First-principles data

the decomposition of surface-bound HCOOH to surface-bound COOH and H on Mo(110) with 1.7 coadsorbed (CH<sub>3</sub>)<sub>3</sub>CN per nm² (1.75 nm² cell) was studied in harmonic transition-state theory on rev-vdW-DF2 (remark: this method missed its lab check on clean surfaces' barriers; any barrier to entering the layer is left out), where its log10 of the reactive sticking probability at 300 °C, assuming no blocking by the layer equals 0.0. A Ga atom (bonded to 4 O; 2.83 Å from the defect) at an O vacancy (charge 0; the missing O was bonded to 2 Ga and 1 Zn; nearest metals Zn at 1.6 Å, Ga at 1.7 Å, Ga at 2.3 Å, Ga at 2.8 Å and Zn at 3.7 Å) in a-InGaZnO (In:Ga:Zn = 1:2:1) was studied in DFT (r2SCAN) (remark: not checked against measurements; a learned potential made the glass; with the core hole its sign may differ), where its Ga 1s binding energy shift in the initial-state approximation, relative to the Ga mean in the pristine film equals -0.07 eV and its initial-state chemical shift of the Ga 1s XPS binding energy from the same atom's defect-free value equals -0.02 eV. Within DFT (PBEsol), Ar diffusion along the Rh(111)/Al-terminated α-Al<sub>2</sub>O<sub>3</sub>(0001) coincidence interface (matched at 3:1 surface cells, rotated by 30°, Al2O3 strained by -2.2% and -2.2%) (remark: the same calculation in r2SCAN missed its lab check; an idealized interface; the cell's two interfaces act on each other across the thin layer) is found to have a ΔE<sub>seg</sub> (reference: most stable solute site in bulk Rh, negative = segregation favored) of -2.70 eV. Within RPBE//rev-vdW-DF2, Ti(N(CH3)2)3Cp adsorbed on Si-terminated C54-TiSi2(111) precovered with 7.7 CH3 per nm² (1.82 nm² cell) (remark: the same calculation in rev-vdW-DF2 missed its lab check on clean surfaces; it binds differently on the clean surface) is found to have a coverage-induced change in adsorption energy from the clean surface (positive if weaker) of 0.12 eV. Ge at the Y position adjacent to Ge at the Y position (Ge<sub>Y</sub>–Ge<sub>Y</sub>) in bixbyite yttrium oxide (charge -2, on the Y site with 6 O at 2.25 to 2.33 Å and the Y site with 6 O at 2.28 Å) was studied in DFT (r2SCAN), where its Bader charge of one O atom 3.2 Å from the defect center equals -1.43 e, its Bader charge of one O atom 3.4 Å from the defect center equals -1.43 e, its Bader charge of one O atom 3.7 Å from the defect center equals -1.43 e, its average net Bader charge of 2 oxygen atoms at a distance of 3.8 Å from the defect centre equals -1.42 e, its Bader charge of one Y atom 4.3 Å from the defect center equals 2.20 e and its Bader charge of one O atom 4.3 Å from the defect center equals -1.43 e. Co(acac)2(g) + O(g) → Co(CH<sub>3</sub>C(O)CHC(CH<sub>2</sub>)O)(acac)(g) + OH(g) (acac: acetylacetonate) was studied in ωB97X-D3(BJ), where its activation entropy at 298 K and 1 bar (from separated reactants, sextet path) equals -129.3 J/(mol K) and its zero-point contribution to the activation enthalpy (from separated reactants, sextet path) equals -12.1 kJ/mol. AsH<sub>3</sub>/freestanding 1L-MoS<sub>2</sub> with V_S in the top S plane at a concentration of 1 per 16 sites of that plane (coverage 0.72 per nm², intact) was studied in HSE06-D3//r2SCAN+rVV10 (remark: not checked against measurements), where its adsorbate binding energy E<sub>b</sub> (more negative = stronger binding) equals -0.43 eV. A Cl atom (in BCl2; bonded to B, and to Al of the surface) of the adsorbed product of the step BCl3 → BCl2* + Cl* on bare (0001) surface of α-Al<sub>2</sub>O<sub>3</sub> (coverage 0.73 per nm²) was studied in r2SCAN on r2SCAN+rVV10 geometries (remark: the product may have lower forms), where its net Bader charge of the chlorine atom in the ground state equals -0.71 e, its Bader atomic charge q(Cl) in the core-hole final state, hole charge counted equals 0.02 e and its Bader electrons gained by the adsorbate upon core-hole creation (overestimates the charge transfer) equals 0.18. A surface C atom (bonded to 3 H, and to C of the adsorbate; level with the adsorbate-free surface's top heavy atom) beside reacted CO (turned into C2H3O (with CH3 from the slab, on Si)) on TMS-silylated amorphous SiO<sub>2</sub> with 2.1 O-SiMe3 and 2.1 OH per nm² (coverage 0.69 per nm²) was studied in HSE06 ΔSCF on r2SCAN+rVV10 geometries (remark: its lab check passed, but had no case like this; one small patch, and a learned potential made the glass; the surface is metastable, as it has a lower form; other products may be lower), where its C 1s core ionization energy (relative to the vacuum level of the surface with no adsorbate, calibrated using one experimental peak) equals 289.68 eV. Diffusion of Ca-site Ni via Ca vacancies in calcium fluoride in Fm-3m (path: the lowest for long-range travel, charge -2) was studied in DFT (r2SCAN) (remark: a rival form or path lies close; the supercell may bias an open shell's anisotropy; not checked against measurements), where its rate of change of the diffusion barrier with equibiaxial tensile strain in the (001) plane, lowest value over orientations equals -165 meV/%, its dE_m/dε for in-plane biaxial strain, (001) plane (ε > 0 in tension, max. over orientations) equals 11 meV/%, its lower limit over orientations of the slope of hopping barrier versus tensile strain, uniaxial loading along [110] equals -81 meV/% and its largest (most positive) strain coefficient of the migration energy among orientations, under uniaxial tension along [110] equals 87 meV/%. the reaction Cu(hfac)(cod)* → Cu(cyclo[CCH2CH2CHCHCH2CH2CH])(hfac)* + H* on Al-terminated θ-CuAl2(001) precovered with 1.6 hfac per nm² (1.83 nm² cell, cod: 1,5-cyclooctadiene, hfac: hexafluoroacetylacetonate) was studied in r2SCAN+rVV10//rev-vdW-DF2 (remark: the same calculation in rev-vdW-DF2 missed its lab check on clean surfaces' barriers; the barrier may be far too high, as the path may not begin at the reactant's lowest pose; the surface itself rearranges; the layer rearranges into a higher form than its reference, and a lower one may exist; it binds differently on the clean surface), where its transition-state energy relative to that on the clean surface, both referenced to the gas phase equals 0.49 eV. HfO<sub>2</sub> in the polar orthorhombic Pca2_1 structure with N substituted on 3.12% and F on 3.12% of the anion sites (stress-free, Hf32O60N2F2 cell, uniform polarization reversal through the tetragonal structure) was studied in DFT (r2SCAN) (remark: not checked against measurements; the tetragonal structure is distorted), where its switching barrier E<sub>b</sub> equals 84.8 meV per formula unit, its energy of the switched state relative to the initial state, with the dopant sites unchanged equals -0.1 meV per formula unit and its spontaneous polarization P<sub>s</sub> (half the switched charge along c) equals 49.5 μC cm⁻². InSb (space group F-43m) doped with 9.0×10²⁰ cm⁻³ C occupying 6.25% of the In sublattice (periodic array of neutral dopants, at the undoped r2SCAN+rVV10 lattice) was studied in DFT (r2SCAN) (remark: not checked against measurements), where its average linear lattice strain if the cell were allowed to relax equals -1.171 %, its (Δa/a)/N<sub>dopant</sub> equals -12.98 Å3 and its calculated change in E<sub>g</sub> due only to the lattice strain from the dopants equals 0.214 eV. a W adatom on Ag(110) was studied in r2SCAN+rVV10 (remark: this method missed its lab check on metal adatoms; the adatom is metastable, as it's lower once it enters or rearranges the surface), where its energy change on adsorbing an isolated atom on the surface (negative if bound) equals -3.106 eV. Within rev-vdW-DF2, an ordered monolayer of the thiol C12H26S (R-SH → RS* + ½ H2, R = dodecyl) on bare NiAl(110) (4.33 molecules per nm², 1 per cell) (remark: this kind of calculation missed its lab check) is found to have a SAM thickness (uncoated surface's top atom to molecules' top atom, H atoms excluded) of 12.8 angstrom. Within RPBE, an Al vacancy adjacent to interstitial N (V<sub>Al</sub>–N<sub>i</sub>) in AlZr<sub>3</sub> in Pm-3m (remark: not checked against measurements; probably only metastable against splitting into two defects) is found to have a formation energy above that of the most favorable N site, at the Zr-rich extreme where the formation energy of a native defect falls to zero of 1.89 eV, a formation energy above that of the most favorable N site, at the Al-rich extreme where the formation energy of a native defect falls to zero of 3.07 eV and an E<sub>f</sub> − E<sub>f</sub>,min for N sites at mid-range chemical potentials of 2.48 eV.